triclinic Rb₄Fe₂S₅ in P1̄ by r2SCAN+rVV10 => separation of the two highest valence bands in the VBM spin channel 0.10 eV
trigonal KTlTcCl₆ in P3̄1c by r2SCAN+rVV10 => separation of the two highest valence bands in the VBM spin channel 0.09 eV
orthorhombic Ba₂FeWO₆ in Immm by r2SCAN+U => separation of the two highest valence bands in the VBM spin channel 1.42 eV
trigonal MoCl₃ in P3̄1c by r2SCAN+U+rVV10 => separation of the two highest valence bands in the VBM spin channel 0.00 eV
orthorhombic SrCa₂NpN₄ in Imma by r2SCAN => separation of the two highest valence bands in the VBM spin channel 0.15 eV
monoclinic Rb₂Sc₂PaTe₆ in C2/m by r2SCAN+rVV10 => separation of the two highest valence bands in the VBM spin channel 0.89 eV, absolute VBM↑–VBM↓ separation 0.76 eV
monoclinic Sr₂Ag₂IrO₆ in C2/m by r2SCAN => separation of the two highest valence bands in the VBM spin channel 0.28 eV
rhombohedral Na₄Sc₃UTe₈ in R3̄m by r2SCAN+rVV10 => separation of the two highest valence bands in the VBM spin channel 0.00 eV
rhombohedral Ba₂La₂MnW₂O₁₂ in R3̄m by r2SCAN+U => separation of the two highest valence bands in the VBM spin channel 0.04 eV
trigonal AcFePuO₆ in P312 by r2SCAN+U => separation of the two highest valence bands in the VBM spin channel 0.68 eV
rhombohedral Rb₃EuF₆ in R3̄m by r2SCAN => separation of the two highest valence bands in the VBM spin channel 0.00 eV, absolute VBM↑–VBM↓ separation 2.04 eV
K2AgF5 in C2/c by r2SCAN => separation of the two highest valence bands in the VBM spin channel 0.00 eV